Calculated properties

| Compound | Space group | System | Theory | ΔHf [eV per atom] | measured |
|---|---|---|---|---|---|
| Cu12Sr5GeSi6Se24 | C2, No. 5 | - | r2SCANh | -0.80 | - |
| ZrSeS | Imma, No. 74 | - | r2SCAN+rVV10 | -1.67 | - |
| Nb2Se | C2/m, No. 12 | - | r²SCAN | -0.62 | - |
| ZrHf2LuN5 | Cm, No. 8 | - | r²SCAN | -1.86 | - |
| MgSiO3 | Pbcn | - | r²SCAN | -3.06 | formation enthalpy -1544 kJ/mol (Pbcn, 298 K) |
| Al2Hg2Te5 | C2, No. 5 | - | r2SCAN+rVV10 | -0.39 | - |
| Ag3Al2C | P63/mmc | - | r²SCAN | 0.01 | - |
| Al3CoO6 | R3, No. 146 | nonmagnetic calculation | r²SCAN | -2.80 | - |
| TlGaO2(OH)2 | P21/c | - | HSE06+D3 | -1.23 | - |
| Ac2La6O10NF | P2/m, No. 10 | - | r²SCAN | -3.50 | - |
| LuCu16B15S32 | P-4 | - | B3LYP | -0.47 | - |
| Ca2Ru2O7 | Fd-3m | - | r2SCAN+rVV10 | -2.02 | - |
| Ti3N2S3 | Cmcm, No. 63 | - | HSE06 | -1.27 | - |
| InNi2Co11 | P4/nmm, No. 129 | - | r²SCAN | 0.03 | - |
| TiBe2C2 | P-3m1 | - | r²SCAN | -0.55 | - |
| Hf2N2Po | P42/nmc | - | r2SCANh | -1.57 | - |
| Cu3Ga2Al2 | P4/mmm | - | r²SCAN | -0.13 | - |
| Al8O7Cl8 | Pmm2, No. 25 | - | r2SCAN+rVV10 | -2.50 | - |
| Al2Zn12Ni15As2 | R-3m, No. 166 | - | r²SCAN | -0.28 | - |
| copper niobate | Immm, No. 71 | - | r²SCAN | -2.38 | - |
| AuNi3Ge4 | Pm, No. 6 | - | r²SCAN | -0.13 | - |
| Cu10Li12Te11 | P1, No. 1 | - | r2SCAN+rVV10 | -0.64 | - |
| zirconium tribromide | Fddd, No. 70 | - | r2SCAN+rVV10 | -1.56 | ZrBr3 (phase not stated): formation enthalpy -631.8 kJ/mol, or -1.637 eV/atom |
| Ca5SnTe6 | P-3m1 | - | HSE06+D3 | -1.63 | - |
| Sc2CoMgSbI4 | P3m1, No. 156 | - | r2SCAN+rVV10 | -1.09 | - |
| layered perovskite Sr2MoO4 | I4/mmm | - | r²SCAN | -2.75 | - |
| Al4B6O15 | R3 | - | r2SCAN+rVV10 | -2.92 | - |
| YHfIr2 | Fm-3m | - | r²SCAN | -0.86 | - |
| Sn4As3 | R-3m, No. 166 | - | r2SCAN+rVV10 | -0.09 | - |
| Au5Ti4C3 | P63/mmc, No. 194 | - | r²SCAN | -0.61 | - |
| OsW6NbTa2 | P4/mmm, No. 123 | - | r²SCAN | -0.14 | - |
| Th2LaCsO6 | P-3m1, No. 164 | - | HSE06 | -3.40 | - |